Relaxed structures from a DFT study of Ir on Ga's site in GaP (F-43m)

They can include metastable forms and reference structures, such as a clean host or a free molecule. Learned potentials proposed many of the starting structures, and made any amorphous part.

A periodic cell (Ga127IrP128), relaxed in HSE06:
256
Lattice="-10.9302 10.9302 10.9302 10.9302 -10.9302 10.9302 10.9302 10.9302 -10.9302" pbc="T T T"
P 9.561 9.562 -6.854
Ga 5.465 5.465 -5.464
Ga 8.199 8.2 -5.478
P 6.842 4.105 -4.103
P 12.294 4.113 -4.112
P 4.104 6.843 -4.103
P 9.569 6.839 -4.109
P 6.838 9.569 -4.109
P 4.112 12.295 -4.112
Ga 5.483 2.744 -2.732
Ga 10.932 2.743 -2.739
Ga 16.392 2.733 -2.729
Ga 2.744 5.483 -2.732
Ga 8.208 5.474 -2.737
Ga 13.661 5.472 -2.739
Ga 5.474 8.208 -2.737
Ga 10.934 8.203 -2.74
Ga 2.742 10.932 -2.739
Ga 8.203 10.934 -2.74
Ga 5.472 13.662 -2.739
Ga 2.733 16.392 -2.729
P 6.841 1.371 -1.367
P 12.294 1.373 -1.367
P 17.751 1.359 -1.362
P 9.569 4.107 -1.367
P 15.026 4.103 -1.368
P 4.169 4.17 -1.382
P 1.37 6.842 -1.367
P 12.297 6.836 -1.368
P 6.861 6.861 -1.371
P 4.106 9.57 -1.367
P 9.572 9.573 -1.37
P 1.372 12.294 -1.367
P 6.836 12.298 -1.368
P 4.102 15.026 -1.368
P 1.453 1.454 -1.217
Ga 5.475 0.009 0.003
Ga 10.93 0 -0.002
Ga 8.205 2.74 0.001
Ga 13.659 2.738 0.002
Ga 2.844 2.844 0.014
Ga 0.008 5.476 0.003
Ga 5.51 5.51 0.006
Ga 10.933 5.473 0.003
Ga 2.739 8.205 0.001
Ga 8.216 8.216 0.005
Ga -0.001 10.93 -0.002
Ga 5.472 10.933 0.003
Ga 2.738 13.66 0.002
P 12.293 -1.37 1.367
P 4.124 1.391 1.363
P 9.567 1.37 1.367
P 15.024 1.367 1.364
P 1.39 4.124 1.363
P 6.845 4.111 1.37
P 12.296 4.106 1.372
P 4.11 6.846 1.37
P 9.571 6.84 1.374
P 1.369 9.567 1.367
P 6.84 9.571 1.374
P 4.106 12.297 1.372
P 1.366 15.024 1.364
Ga 5.457 -2.726 2.725
Ga 10.929 -2.738 2.737
Ga 16.377 -2.741 2.74
Ga 2.695 0.02 2.658
Ga 8.201 -0.001 2.731
Ga 13.658 0.001 2.731
Ga 19.165 -0.02 2.658
Ga 0.019 2.695 2.658
Ga 5.483 2.742 2.74
Ga 10.931 2.738 2.737
Ga 16.403 2.726 2.725
Ga -2.727 5.457 2.725
Ga 2.741 5.483 2.74
Ga 8.207 5.472 2.74
Ga 13.664 5.47 2.743
Ga -0.002 8.202 2.731
Ga 5.472 8.207 2.74
Ga 10.933 8.202 2.747
Ga -2.739 10.929 2.737
Ga 2.738 10.931 2.737
Ga 8.202 10.934 2.747
Ga 0.001 13.659 2.731
Ga 5.47 13.664 2.743
Ga -2.742 16.377 2.74
Ga 2.726 16.403 2.725
Ga -0.02 19.165 2.658
P 6.824 -4.096 4.095
P 12.293 -4.105 4.11
P 4.067 -1.353 4.055
P 9.564 -1.368 4.1
P 15.022 -1.364 4.099
P 1.368 1.368 4.077
P 6.838 1.364 4.099
P 12.295 1.368 4.1
P 17.792 1.353 4.055
P -1.353 4.068 4.054
P 4.102 4.103 4.097
P 9.567 4.105 4.11
P 15.036 4.096 4.095
P -4.096 6.824 4.095
P 1.364 6.838 4.099
P 6.834 6.834 4.105
P 12.299 6.839 4.118
P -1.368 9.565 4.1
P 4.104 9.567 4.11
P 9.568 9.568 4.118
P -4.105 12.293 4.11
P 1.367 12.296 4.1
P 6.839 12.299 4.118
P -1.365 15.022 4.099
P 4.095 15.036 4.095
P 1.352 17.793 4.055
Ga 2.724 -2.725 5.44
Ga -0.001 0 5.441
Ga 5.446 -0.001 5.441
Ga 16.414 0.001 5.441
Ga -2.725 2.725 5.44
Ga -0.001 5.446 5.441
Ga 0 16.414 5.441
Ga 5.464 -5.464 5.465
Ga 10.929 -5.472 5.482
Ga 8.193 -2.732 5.463
Ga 13.66 -2.728 5.467
Ga 10.93 0 5.466
Ga 2.73 2.73 5.452
Ga 8.2 2.728 5.467
Ga 13.667 2.732 5.463
Ga -5.465 5.464 5.465
Ga 5.464 5.465 5.467
Ga 10.93 5.472 5.482
Ga -2.732 8.193 5.463
Ga 2.728 8.2 5.467
Ga 8.197 8.197 5.476
Ga -5.473 10.93 5.482
Ga -0.001 10.93 5.466
Ga 5.472 10.931 5.482
Ga -2.729 13.66 5.467
Ga 2.731 13.667 5.463
P 6.829 -6.83 6.839
P 4.09 -4.091 6.817
P 9.56 -4.096 6.834
P 1.363 -1.364 6.816
P 6.817 -1.365 6.818
P 12.296 -1.363 6.834
P -1.364 1.364 6.816
P 4.091 1.361 6.821
P 9.564 1.363 6.834
P -4.091 4.091 6.817
P 1.36 4.091 6.821
P 6.825 4.087 6.827
P 12.299 4.096 6.834
P -6.83 6.83 6.839
P -1.365 6.817 6.818
P 4.087 6.825 6.827
P -4.096 9.561 6.834
P 1.363 9.564 6.834
P -1.364 12.296 6.834
P 4.095 12.3 6.834
P 12.305 -6.837 6.854
P 9.555 6.837 6.854
P 6.836 9.555 6.854
P -6.837 12.305 6.854
Ga 8.196 -5.462 8.201
Ga 5.457 -2.732 8.191
Ga 10.928 -2.728 8.199
Ga 2.727 -0.004 8.191
Ga 8.187 -0.002 8.191
Ga -0.004 2.727 8.191
Ga 5.456 2.722 8.193
Ga 10.932 2.728 8.199
Ga 8.185 5.447 8.198
Ga -2.732 5.458 8.191
Ga 2.722 5.456 8.193
Ga -5.462 8.197 8.201
Ga -0.002 8.188 8.191
Ga 5.447 8.186 8.198
Ga -2.728 10.928 8.199
Ga 2.727 10.932 8.199
Ga 10.958 -8.204 8.253
Ga 10.901 8.204 8.253
Ga 8.204 10.902 8.253
Ga -8.205 10.959 8.253
P 6.76 6.76 9.548
P 9.57 -6.821 9.569
P 6.827 -4.096 9.563
P 4.094 -1.367 9.562
P 9.557 -1.364 9.563
P 1.357 1.357 9.56
P 6.823 1.361 9.563
P -1.368 4.094 9.562
P 4.068 4.069 9.559
P 9.559 4.089 9.564
P -4.096 6.827 9.563
P 1.36 6.823 9.563
P 12.289 6.821 9.569
P -6.822 9.571 9.569
P -1.364 9.557 9.563
P 4.088 9.559 9.564
P 9.476 9.476 9.713
Ga 8.234 -8.234 10.909
Ga 5.478 -5.479 10.929
Ga 2.736 -2.736 10.933
Ga 8.192 -2.73 10.932
Ga -0.001 0 10.935
Ga 5.457 -0.003 10.933
Ga -2.737 2.736 10.933
Ga 2.714 2.714 10.935
Ga 8.19 2.725 10.931
Ga 5.42 5.42 10.936
Ga -5.479 5.479 10.928
Ga -0.004 5.457 10.933
Ga 10.921 5.454 10.933
Ga 8.085 8.086 10.944
Ga -8.234 8.234 10.909
Ga -2.73 8.192 10.932
Ga 2.725 8.191 10.931
Ga 5.454 10.921 10.933
P 9.688 -9.689 12.163
P -9.689 9.688 12.163
P 6.86 -6.861 12.288
P 4.107 -4.107 12.299
P 9.563 -4.094 12.295
P 1.368 -1.368 12.303
P 6.823 -1.367 12.302
P -1.369 1.368 12.303
P 4.089 1.359 12.304
P 9.56 1.363 12.298
P -4.108 4.107 12.299
P 1.358 4.09 12.304
P 6.819 4.084 12.3
P -1.367 6.824 12.302
P 4.084 6.819 12.3
P 9.539 6.806 12.294
P -6.861 6.86 12.288
P 6.806 9.539 12.294
P -4.094 9.563 12.295
Ga 5.46 -2.734 13.673
Ga 2.727 -0.004 13.677
Ga -0.004 2.728 13.677
Ga 5.457 2.723 13.671
Ga -2.735 5.46 13.673
Ga 2.723 5.458 13.671
P 4.09 -1.369 15.048
P 1.361 1.362 15.048
P -1.37 4.091 15.048
P 4.095 4.096 15.036
P 6.827 6.828 15.027
Ga 2.72 -2.72 16.432
Ga -0.001 0 16.428
Ga -2.721 2.72 16.432
Ga 2.732 2.733 16.407
P 1.353 -1.353 17.819
P -1.354 1.353 17.819
Ir 0 0 21.638

A periodic cell (Ga127IrP128, charge -1, net moment 1 μB), relaxed in r2SCAN:
256
Lattice="-10.9039 10.9039 10.9039 10.9039 -10.9039 10.9039 10.9039 10.9039 -10.9039" pbc="T T T"
P 9.479 12.117 -9.479
Ga 10.922 8.272 -8.213
Ga 8.09 10.911 -8.09
P 6.814 6.824 -6.814
P 12.26 6.853 -6.834
P 9.522 9.55 -6.797
P 6.748 12.283 -6.748
Ga 5.456 5.456 -5.456
Ga 10.91 5.476 -5.467
Ga 8.176 8.181 -5.442
Ga 5.41 10.905 -5.41
Ga 10.899 10.903 -5.447
Ga 8.165 13.633 -5.438
P 6.827 4.096 -4.097
P 12.265 4.1 -4.098
P 4.086 6.808 -4.086
P 9.543 6.818 -4.084
P 6.803 9.54 -4.077
P 4.058 12.275 -4.058
P 9.536 12.268 -4.081
Ga 2.727 5.433 -2.727
Ga 8.183 5.454 -2.726
Ga 13.631 5.452 -2.726
Ga 5.445 8.172 -2.719
Ga 10.906 8.182 -2.723
Ga 2.707 10.902 -2.707
Ga 8.169 10.907 -2.721
Ga 5.438 13.642 -2.714
Ga 2.711 16.394 -2.711
P 4.084 4.065 -1.368
P 9.544 4.088 -1.364
P 14.99 4.085 -1.364
P 1.358 6.789 -1.358
P 6.81 6.807 -1.36
P 12.268 6.816 -1.361
P 4.078 9.533 -1.356
P 9.537 9.542 -1.361
P 1.353 12.276 -1.354
P 6.804 12.271 -1.358
P 4.077 15.014 -1.358
P 1.357 17.776 -1.357
Ga 10.904 0.002 0
Ga 16.35 -0.001 0.005
Ir 0.002 0.156 -0.003
Ga 2.713 2.646 -0.037
Ga 19.097 2.644 0.036
Ga 8.181 2.724 0
Ga 13.627 2.724 0
Ga 0 5.401 0
Ga 5.444 5.434 -0.005
Ga 16.365 5.432 0.005
Ga 10.904 5.452 0
Ga 2.718 8.159 0
Ga 8.172 8.175 -0.001
Ga 0 10.902 0
Ga 5.441 10.903 0.002
Ga 2.718 13.646 0.004
Ga 8.169 13.635 0.002
Ga 0 16.404 0
P 1.301 -1.206 1.303
P 1.351 4.017 1.35
P 6.82 -1.362 1.366
P 12.264 -1.362 1.367
P 17.7 -1.354 1.382
P 4.1 1.353 1.368
P 9.543 1.363 1.369
P 14.984 1.364 1.368
P 6.818 4.085 1.364
P 12.264 4.088 1.364
P 17.725 4.063 1.367
P -1.358 6.788 1.358
P 4.077 6.791 1.362
P 9.539 6.816 1.361
P 14.998 6.806 1.36
P 1.36 9.532 1.36
P 6.805 9.536 1.361
P -1.354 12.276 1.353
P 4.08 12.273 1.361
P 9.535 12.267 1.361
P 1.359 15.019 1.359
P -1.357 17.776 1.357
Ga 5.452 -2.724 2.73
Ga 10.904 -2.729 2.732
Ga 16.346 -2.723 2.728
Ga 2.728 -0.011 2.727
Ga 8.18 -0.003 2.733
Ga 13.625 0.003 2.734
Ga -0.036 2.644 2.71
Ga 5.454 2.718 2.724
Ga 10.902 2.731 2.734
Ga 16.341 2.729 2.739
Ga -2.727 5.432 2.727
Ga 2.707 5.403 2.707
Ga 8.176 5.452 2.726
Ga 13.624 5.454 2.726
Ga 0 8.159 2.718
Ga 5.44 8.165 2.721
Ga 10.902 8.182 2.723
Ga -2.707 10.902 2.707
Ga 2.719 10.903 2.719
Ga 8.171 10.901 2.724
Ga 0.004 13.646 2.718
Ga 5.445 13.637 2.724
Ga -2.711 16.394 2.711
Ga 2.723 16.383 2.724
P 6.817 -4.09 4.092
P 4.1 -1.363 4.1
P 9.542 -1.368 4.099
P 14.981 -1.364 4.101
P 1.368 1.353 4.101
P 6.821 1.364 4.097
P 12.262 1.367 4.1
P -1.367 4.063 4.083
P 4.089 4.078 4.089
P 9.542 4.1 4.099
P 14.981 4.096 4.096
P -4.086 6.807 4.086
P 1.362 6.791 4.077
P 6.812 6.814 4.087
P 12.264 6.819 4.084
P -1.357 9.533 4.078
P 4.08 9.536 4.08
P 9.538 9.542 4.084
P -4.058 12.275 4.058
P 1.361 12.273 4.081
P 6.807 12.268 4.082
P -1.358 15.014 4.077
P 4.084 15.005 4.084
Ga -0.005 5.432 5.443
Ga 5.448 5.449 5.449
Ga -2.72 8.171 5.445
Ga 2.72 8.165 5.44
Ga -5.41 10.905 5.41
Ga 0.001 10.903 5.441
Ga 5.443 10.901 5.443
Ga -2.714 13.642 5.438
Ga 2.724 13.637 5.445
Ga 8.18 13.622 5.45
Ga 5.455 -5.455 5.455
Ga 2.73 -2.724 5.452
Ga 8.183 -2.739 5.464
Ga 13.623 -2.732 5.458
Ga 5.46 -0.003 5.46
Ga 10.902 -0.001 5.462
Ga 2.724 2.718 5.454
Ga 8.18 2.733 5.458
Ga 13.618 2.738 5.466
Ga -5.456 5.456 5.456
Ga 10.897 5.477 5.468
Ga 8.174 8.18 5.452
P -6.748 12.283 6.748
P 4.092 -4.09 6.817
P 9.542 -4.113 6.827
P 1.366 -1.362 6.82
P 6.824 -1.368 6.824
P 12.26 -1.371 6.825
P 4.097 1.364 6.821
P 9.543 1.369 6.823
P -4.097 4.096 6.827
P 1.364 4.085 6.818
P 6.82 4.102 6.82
P 12.261 4.11 6.827
P -6.814 6.824 6.814
P -1.36 6.806 6.809
P 4.086 6.814 6.812
P 9.547 6.854 6.835
P -4.077 9.54 6.803
P 1.361 9.536 6.805
P 6.803 9.541 6.804
P -1.358 12.271 6.804
P 4.082 12.268 6.807
P 9.536 12.257 6.803
P 6.815 14.982 6.815
Ga -8.089 10.912 8.089
Ga 8.197 -5.5 8.197
Ga 5.463 -2.739 8.183
Ga 10.903 -2.745 8.185
Ga 2.733 -0.003 8.18
Ga 8.184 -0.001 8.185
Ga -0.001 2.724 8.181
Ga 5.458 2.733 8.18
Ga 10.9 2.743 8.186
Ga -2.727 5.454 8.183
Ga 2.725 5.452 8.176
Ga 8.18 5.48 8.181
Ga -5.443 8.182 8.177
Ga -0.001 8.175 8.172
Ga 5.451 8.18 8.174
Ga 10.886 8.273 8.215
Ga -2.721 10.907 8.169
Ga 2.723 10.901 8.171
Ga 8.176 10.893 8.176
Ga -5.438 13.633 8.165
Ga 0.002 13.635 8.17
Ga 5.45 13.622 8.18
P 6.827 -4.113 9.542
P 4.099 -1.368 9.542
P 9.544 -1.372 9.544
P 1.369 1.363 9.543
P 6.823 1.369 9.543
P -1.364 4.088 9.544
P 4.098 4.1 9.542
P 9.545 4.115 9.545
P -4.085 6.819 9.543
P 1.361 6.816 9.539
P 6.834 6.853 9.548
P -1.361 9.542 9.537
P 4.084 9.542 9.538
P -6.797 9.551 9.522
P -9.475 12.123 9.475
P -4.081 12.268 9.536
P 1.361 12.267 9.535
P 6.803 12.256 9.535
P 9.554 -6.887 9.553
P 9.601 9.698 9.603
Ga 2.732 -2.729 10.905
Ga 8.185 -2.745 10.904
Ga 0 0.002 10.904
Ga 5.462 -0.001 10.902
Ga 2.734 2.731 10.902
Ga 8.186 2.743 10.9
Ga -5.468 5.477 10.91
Ga 0 5.452 10.904
Ga 5.467 5.476 10.897
Ga -2.724 8.182 10.906
Ga 2.723 8.182 10.902
Ga -8.215 8.273 10.922
Ga 8.213 8.272 10.886
Ga -5.447 10.904 10.899
P 1.367 -1.362 12.265
P 6.825 -1.371 12.26
P 4.1 1.367 12.262
P -4.099 4.1 12.265
P 1.363 4.088 12.264
P 6.827 4.11 12.261
P -1.362 6.816 12.268
P 4.084 6.818 12.264
P -6.835 6.854 12.26
Ga 5.458 -2.733 13.623
Ga 2.734 0.003 13.625
Ga 0 2.724 13.627
Ga 5.466 2.738 13.618
Ga -2.726 5.452 13.631
Ga 2.726 5.454 13.624
P 4.101 -1.364 14.981
P 1.368 1.364 14.985
P -1.364 4.085 14.99
P 4.096 4.096 14.98
P 1.36 6.807 14.998
Ga 2.727 -2.722 16.346
Ga 2.739 2.729 16.341
Ga 0.004 0 16.35
Ga 0.005 5.434 16.364
P 1.382 -1.353 17.701
P 1.367 4.065 17.723
Ga 0.037 2.646 19.095

A periodic cell (Ga127IrP128, charge -1, net moment 1 μB), relaxed in HSE06:
256
Lattice="-10.9302 10.9302 10.9302 10.9302 -10.9302 10.9302 10.9302 10.9302 -10.9302" pbc="T T T"
P 9.492 12.14 -9.493
Ga 10.947 8.297 -8.238
Ga 8.103 10.929 -8.103
P 12.288 6.872 -6.853
P 6.829 6.839 -6.83
P 9.544 9.57 -6.81
P 6.763 12.311 -6.763
Ga 5.468 5.467 -5.469
Ga 10.936 5.491 -5.482
Ga 8.195 8.198 -5.453
Ga 10.925 10.929 -5.459
Ga 8.185 13.665 -5.45
Ga 5.461 16.398 -5.461
Ga 5.422 10.929 -5.422
P 6.843 4.104 -4.106
P 12.294 4.11 -4.109
P 4.095 6.822 -4.095
P 9.566 6.833 -4.093
P 6.819 9.561 -4.086
P 4.067 12.303 -4.068
P 9.558 12.296 -4.089
P 6.823 15.035 -4.087
Ga 2.733 5.444 -2.733
Ga 8.202 5.465 -2.732
Ga 13.664 5.464 -2.733
Ga 5.457 8.19 -2.725
Ga 10.932 8.201 -2.729
Ga 2.713 10.927 -2.713
Ga 8.188 10.932 -2.727
Ga 5.45 13.674 -2.72
Ga 2.717 16.433 -2.717
P 4.093 4.072 -1.37
P 9.566 4.097 -1.366
P 15.025 4.094 -1.367
P 1.36 6.803 -1.361
P 6.825 6.821 -1.363
P 12.297 6.831 -1.364
P 4.087 9.555 -1.359
P 9.559 9.564 -1.363
P 1.356 12.305 -1.357
P 6.82 12.299 -1.361
P 4.086 15.05 -1.361
P 1.36 17.819 -1.36
Ga 10.93 0.001 0
Ga 16.389 -0.001 0.005
Ir 0.001 0.175 -0.001
Ga 2.717 2.646 -0.04
Ga 19.144 2.645 0.04
Ga 8.2 2.729 0
Ga 13.659 2.729 0
Ga -0.001 5.411 0
Ga 5.455 5.445 -0.005
Ga 16.404 5.444 0.005
Ga 10.93 5.465 0
Ga 2.724 8.177 0.001
Ga 8.191 8.194 0
Ga -0.001 10.927 0
Ga 5.454 10.928 0.002
Ga 2.724 13.679 0.004
Ga 8.188 13.668 0.003
Ga -0.001 16.444 0
P 1.3 -1.201 1.303
P 6.837 -1.366 1.37
P 12.293 -1.366 1.371
P 17.74 -1.36 1.386
P 4.111 1.355 1.371
P 9.566 1.366 1.373
P 15.019 1.366 1.372
P 1.352 4.022 1.353
P 6.834 4.094 1.368
P 12.293 4.097 1.367
P 17.767 4.071 1.37
P -1.362 6.803 1.361
P 4.086 6.805 1.366
P 9.562 6.831 1.365
P 15.034 6.821 1.363
P 1.363 9.554 1.363
P 6.82 9.558 1.365
P -1.357 12.305 1.357
P 4.09 12.302 1.364
P 9.557 12.296 1.364
P 1.362 15.055 1.362
P -1.361 17.819 1.361
Ga 5.464 -2.73 2.736
Ga 10.93 -2.736 2.739
Ga 16.383 -2.732 2.735
Ga 2.732 -0.01 2.733
Ga 8.2 -0.004 2.74
Ga 13.657 0.002 2.741
Ga -0.04 2.645 2.717
Ga 5.467 2.724 2.731
Ga 10.927 2.737 2.742
Ga 16.38 2.734 2.744
Ga -2.734 5.443 2.734
Ga 2.712 5.413 2.713
Ga 8.196 5.464 2.733
Ga 13.657 5.465 2.733
Ga 0 8.177 2.725
Ga 5.453 8.183 2.728
Ga 10.928 8.201 2.73
Ga -2.714 10.927 2.713
Ga 2.726 10.928 2.726
Ga 8.189 10.927 2.73
Ga 0.003 13.679 2.724
Ga 5.458 13.669 2.731
Ga -2.718 16.433 2.718
Ga 2.729 16.425 2.73
P 6.832 -4.101 4.101
P 4.108 -1.365 4.109
P 9.565 -1.373 4.11
P 15.016 -1.369 4.111
P 1.371 1.355 4.112
P 6.838 1.367 4.107
P 12.291 1.369 4.11
P -1.37 4.071 4.093
P 4.099 4.087 4.099
P 9.565 4.111 4.11
P 15.016 4.104 4.106
P -4.096 6.822 4.096
P 1.365 6.805 4.087
P 6.829 6.83 4.098
P 12.293 6.833 4.093
P -1.36 9.555 4.088
P 4.09 9.558 4.091
P 9.56 9.564 4.093
P -4.068 12.303 4.068
P 1.364 12.302 4.09
P 6.823 12.297 4.092
P -1.362 15.05 4.087
P 4.092 15.042 4.093
Ga -5.423 10.929 5.423
Ga 5.468 -5.469 5.469
Ga 2.736 -2.731 5.465
Ga 8.202 -2.747 5.477
Ga 13.655 -2.741 5.472
Ga 5.472 -0.003 5.473
Ga 10.928 -0.002 5.476
Ga 2.73 2.724 5.468
Ga 8.199 2.739 5.472
Ga 13.65 2.744 5.48
Ga -0.005 5.444 5.456
Ga 5.461 5.462 5.462
Ga 10.923 5.491 5.483
Ga -2.726 8.189 5.458
Ga 2.727 8.183 5.453
Ga 8.194 8.2 5.466
Ga 0.001 10.928 5.454
Ga 5.457 10.927 5.458
Ga -2.721 13.674 5.451
Ga 2.73 13.669 5.458
Ga 8.199 13.654 5.463
P 4.101 -4.101 6.833
P 9.564 -4.125 6.844
P 1.369 -1.366 6.837
P 6.839 -1.372 6.84
P 12.289 -1.375 6.843
P 4.106 1.367 6.838
P 9.565 1.372 6.84
P 1.367 4.094 6.835
P 6.837 4.112 6.838
P 12.291 4.12 6.844
P -6.831 6.839 6.83
P -1.364 6.821 6.826
P 4.097 6.83 6.829
P -4.087 9.561 6.819
P 1.364 9.558 6.821
P 6.821 9.565 6.822
P -6.764 12.311 6.763
P -1.362 12.299 6.82
P 4.092 12.297 6.824
P 9.559 12.285 6.819
P 6.83 15.017 6.831
P 9.572 6.873 6.854
Ga -8.103 10.93 8.103
Ga 8.217 -5.517 8.218
Ga 10.929 -2.754 8.206
Ga 5.476 -2.747 8.203
Ga 2.74 -0.004 8.2
Ga 8.203 -0.002 8.204
Ga -0.001 2.729 8.201
Ga 5.472 2.739 8.2
Ga 10.926 2.749 8.206
Ga -2.733 5.465 8.203
Ga 2.732 5.464 8.197
Ga 8.2 5.494 8.201
Ga -5.454 8.198 8.196
Ga -0.001 8.194 8.191
Ga 5.465 8.2 8.194
Ga 10.912 8.298 8.239
Ga -2.728 10.932 8.189
Ga 2.729 10.927 8.19
Ga 8.198 10.92 8.198
Ga -5.451 13.665 8.186
Ga 0.002 13.667 8.189
Ga 5.462 13.654 8.2
P -6.811 9.571 9.545
P -9.491 12.143 9.491
P 9.577 -6.909 9.577
P 6.843 -4.125 9.565
P 4.109 -1.373 9.566
P 9.566 -1.376 9.567
P 1.372 1.366 9.566
P 6.839 1.372 9.566
P -1.367 4.097 9.567
P 4.109 4.11 9.566
P 9.567 4.125 9.568
P -4.094 6.833 9.567
P 1.364 6.831 9.563
P 6.853 6.872 9.572
P -1.364 9.564 9.56
P 4.093 9.564 9.561
P 9.628 9.729 9.63
P -4.09 12.296 9.559
P 1.364 12.296 9.558
P 6.818 12.285 9.559
Ga 8.205 -2.754 10.93
Ga 2.739 -2.737 10.931
Ga -0.001 0.001 10.931
Ga 5.475 -0.002 10.929
Ga 2.741 2.737 10.928
Ga 8.205 2.749 10.926
Ga -5.484 5.491 10.937
Ga -0.001 5.465 10.93
Ga 5.482 5.491 10.924
Ga -2.73 8.201 10.933
Ga 2.729 8.201 10.928
Ga -8.239 8.298 10.948
Ga 8.237 8.297 10.913
Ga -5.459 10.929 10.926
P 1.37 -1.366 12.294
P 6.842 -1.375 12.29
P 4.11 1.369 12.292
P -4.11 4.111 12.295
P 1.366 4.097 12.294
P 6.843 4.12 12.291
P -1.365 6.831 12.298
P 4.092 6.833 12.294
P -6.854 6.873 12.289
Ga 5.472 -2.741 13.656
Ga 2.741 0.002 13.657
Ga -0.001 2.729 13.66
Ga 5.479 2.744 13.651
Ga -2.733 5.464 13.664
Ga 2.732 5.465 13.658
P 4.11 -1.369 15.016
P 1.371 1.366 15.02
P -1.368 4.094 15.026
P 4.106 4.104 15.017
P 1.363 6.821 15.035
Ga 2.734 -2.732 16.384
Ga 0.004 -0.001 16.389
Ga 2.744 2.735 16.381
Ga 0.004 5.445 16.405
P 1.385 -1.36 17.741
P 1.369 4.072 17.767
Ga 0.039 2.646 19.143
